Calculated properties

| Formula | Space group | Functional | Result |
|---|---|---|---|
| Nd3NiGa10 | Pmmm | r2SCAN | nearest neighbours (Ga–Ga) 2.41 Å; nearest neighbours (Ni–Ga) 2.48 Å; nearest neighbours (Nd–Ga) 3.16 Å |
| lithium tetrafluoronickelate(II) | Imma, orthorhombic | r2SCAN+U | nearest neighbours (Li–F) 1.88 Å; nearest neighbours (Ni–F) 1.98 Å |
| Tl2PbRh2O6 | C2/m | r2SCAN | nearest neighbours (Rh–O) 2.06 Å; nearest neighbours (Pb–O) 2.24 Å; nearest neighbours (Tl–O) 2.72 Å |
| Ni3Al2Si | Cmmm, orthorhombic | r2SCAN | nearest neighbours (Ni–Al) 2.45 Å; nearest neighbours (Ni–Si) 2.45 Å |